Simulation summary

[G0W0@HSE06] scheelite-type BaWO4 [I41/a]: min. E_g^dir (G0W0, HSE06 start) = 7.73 eV, G0W0 offset of the lowest direct gap above the band gap (HSE06 starting point) = 0.06 eV
[G0W0@HSE06] orthorhombic BaTiOF4 [Pbcm]: min. E_g^dir (G0W0, HSE06 start) = 6.64 eV, G0W0 offset of the lowest direct gap above the band gap (HSE06 starting point) = 0.00 eV
[G0W0@HSE06] orthorhombic RbCu2I3 [Cmcm]: min. E_g^dir (G0W0, HSE06 start) = 3.97 eV, G0W0 offset of the lowest direct gap above the band gap (HSE06 starting point) = 0.02 eV
[G0W0@HSE06] rhombohedral In4SnSe8 [R3m]: min. E_g^dir (G0W0, HSE06 start) = 0.90 eV, G0W0 offset of the lowest direct gap above the band gap (HSE06 starting point) = 0.12 eV